formula & case & functional & remark & log10 of the zero-point-corrected reverse rate per second (at 125 °C) & log10 of the zero-point-corrected reverse rate per second (at 400 °C) \\
\hline
C dangling bond (backed by three Si, a C adatom over a second-layer C) near the interface of SiO2 on the polar faces of 4H-SiC (model 2) & 0.5 Å into the amorphous SiO2 from interface 1, the Si face, (0001), of 4H-SiC against SiO2, total charge 0, reaction: C• + H2 → C-H + H & RPBE + transition-state theory with a kT/h prefactor & one path at one site in one model; the released atom ends up bonded, not free; the same calculation in HSE06 missed its lab check & -17.1 & -4.6 \\
O vacancy near where Al2O3 meets the (0001) face of 4H-SiC & 0.5 Å into the amorphous Al2O3 from interface 2, the C face, (000-1), of 4H-SiC against Al2O3, total charge +1, reaction: H in the O vacancy → the vacancy + H on a nearby anion & HISS + transition-state theory with a kT/h prefactor & one path at one site in one model; the products have a lower arrangement; not checked against measurements & 6.7 & 9.5 \\
Ge3≡Ge• dangling bond near the GeO2/Ge(001) interface & 1.5 Å into the Ge from interface 2, total charge 0, reaction: Ge-H + HF → Ge-F + H2 & HSE06 + transition-state theory with a kT/h prefactor & one path at one site in one model; not checked against measurements & -7.8 & 0.9 \\
normal Si–Si bond in the vicinity of the Si(001)-SiO2 interface (model no. 2) & 1.9 Å into the Si from interface 1, total charge +1, reaction: Si-H-Si → Si-Si + H on a nearby anion & HISS + transition-state theory with a kT/h prefactor & one path at one site in one model; the products have a lower arrangement; not checked against measurements & 4.6 & 8.2 \\
Si DB (back-bond neighbors: 1 Ge, 1 O, 1 Si) near the SiO2/strained Si0.5Ge0.5(001) interface (in-plane lattice constant of Si) & 0.7 Å into the Si0.5Ge0.5 from interface 2, total charge 0, reaction: Si• + H2O → Si-OH + H & RPBE + transition-state theory with a kT/h prefactor & one path at one site in one model; the released atom ends up bonded, not free; the bonds that change differ from those named; only one step of a longer route, starting from an intermediate; not checked against measurements & 4.3 & 8.1 \\
missing O atom near the interface of an Al2SiO5 film on GaN(0001) & 0.8 Å into the amorphous Al2SiO5 from interface 1, the Ga face, (0001), of GaN against Al2SiO5, total charge +2, reaction: H in the O vacancy + H on a nearby anion → the vacancy + H2 & r2SCAN + transition-state theory with a kT/h prefactor & one path at one site in one model; not checked against measurements & 9.4 & 11.1 \\
a Si dangling bond (backed by three O) near the interface of SiO2 on Si0.75Ge0.25(110) strained to Si & 4.3 Å into the amorphous SiO2 from interface 2, total charge 0, reaction: Si-H + HF → Si-F + H2 & RPBE + transition-state theory with a kT/h prefactor & one path at one site in one model; the products have a lower arrangement; not checked against measurements & -16.3 & -4.2 \\
V_O near the a-Al2O3/a-SiO2 interface & 6.1 Å into the amorphous SiO2 from interface 1, total charge 0, reaction: among the atoms of Si-Si + HF, a step that breaks F-H and forms Si-H and Si-F & RPBE + transition-state theory with a kT/h prefactor & one path at one site in one model; a more direct path may be much lower; may include a change elsewhere in the stack; not checked against measurements & -36.4 & -16.0 \\
near-interface Si dangling bond backed by three N, Si3N4 on the polar faces of Al0.25Ga0.75N & 5.1 Å into the amorphous Si3N4 from interface 2, the N face, (000-1), of Al0.25Ga0.75N against Si3N4, total charge 0, reaction: Si• + NH3 → Si-NH2 + H & LC-ωPBE + transition-state theory with a kT/h prefactor & one path at one site in one model; the bonds that change differ from those named; an end point may not be fully relaxed; not checked against measurements & 6.8 & 9.5 \\
dangling bond of As3≡Ga• type near the GaAs(110)/HfO2 interface & 1.0 Å into the GaAs from interface 1, the upper (110) face of GaAs against HfO2, total charge 0, reaction: Ga• + H2O → Ga-OH + H & LC-ωPBE + transition-state theory with a kT/h prefactor & one path at one site in one model; the released atom ends up bonded, not free; may include a change elsewhere in the stack; not checked against measurements & 0.1 & 5.5 \\
twofold-coordinated N with a dangling bond (bonded to two Si) near the Si4O5N2/Si(001) interface & 3.7 Å into the amorphous Si4O5N2 from interface 2, total charge +1, reaction: N-H → bare N + H on a nearby anion & r2SCAN + transition-state theory with a kT/h prefactor & one path at one site in one model; the products have a lower arrangement; a carrier stays in the bands, so the reacting atoms have another charge; not checked against measurements & 9.4 & 11.1 \\
regular Al-O bond near the interface of amorphous Al2O3 on SnO(001) & 0.4 Å into the amorphous Al2O3 from interface 1, total charge 0, reaction: Al-O + HF → Al-F + H-O & r2SCAN+rVV10 + transition-state theory with a kT/h prefactor & one path at one site in one model; the bonds that change differ from those named; an end point may not be fully relaxed; may include a change elsewhere in the stack; more than one step, with one saddle converged; HSE06 and r2SCAN have different tops; not checked against measurements & -4.1 & 3.1 \\